{"compound": "Si-Si bond oxidation by H2O2 in water (silicon cluster model SiH2(OH)-SiH2OH)", "system": "3 additional explicit water molecules, 1 M etchant, stepwise oxidation", "method": "ωB97M-V/SMD//B3LYP-D4", "remark": "this method missed its lab check", "electronic energy of the reactant complex relative to the isolated reactants [kJ/mol]": -47.4, "electronic energy of TS1 (Si–O bond formation and 3 H transfers) relative to the separated reactants [kJ/mol]": 23.8, "electronic energy of INT1 (adduct) relative to the isolated reactants [kJ/mol]": 22.1, "Eel(TS2, 2 H transfers) − Eel(separated reactants) [kJ/mol]": 25.9, "electronic energy of the adduct intermediate IM2 with respect to the separated reactants [kJ/mol]": -25.4, "electronic energy of the third transition state relative to the separated reactants (2 Si-O bonds form, Si-Si breaks, O-O breaks and 2 H transfers) [kJ/mol]": 39.4}
{"compound": "the aqueous cleavage of the Si-Cl bond of Si(OSiH3)2(OH)-Cl (a cluster model of SiO2 with leftover Cl) by water (helped by HF)", "system": "3 further explicit waters, etchant at 1 mol/L, associative path", "method": "ωB97M-V/SMD//B3LYP-D4", "remark": "this method missed its lab check", "electronic energy of the reactant complex relative to the isolated reactants [kJ/mol]": -35.8, "Eel(TS1) − Eel(separated reactants) for Si–O bond formation with H transfer [kJ/mol]": -21.3, "Eel(adduct intermediate) − Eel(separated reactants) [kJ/mol]": -35.1, "relative electronic energy of transition state 2 (Si-Cl scission and H transfer, separated reactants as zero) [kJ/mol]": -31.6, "ΔEel(separated reactants → product complex) [kJ/mol]": -72.7}